crystal; space group; functional; result
H5K3Mn; I4/mcm, tetragonal; r²SCAN + spin-orbit coupling; "m_orb(Mn) for M ∥ c 0.002 Bohr magnetons; manganese orbital moment m_orb for S ∥ a 0.003 Bohr magnetons"
FeMo2W; Cmmm, orthorhombic; r²SCAN + spin-orbit coupling; "molybdenum orbital moment m_orb for S ∥ a 0.006 Bohr magnetons; m_orb(Fe) for M ∥ c 0.073 Bohr magnetons"
CoIrRh6; P4/mmm, tetragonal; r²SCAN + spin-orbit coupling; cobalt orbital moment m_orb for S ∥ a 0.061 Bohr magnetons
CrSe4Tl4; C2/m, monoclinic; r²SCAN + spin-orbit coupling; "m_orb(Cr) for M ∥ [0.11 0 1] -0.011 Bohr magnetons; Cr orbital magnetic moment (spin quantization axis along b) -0.022 Bohr magnetons"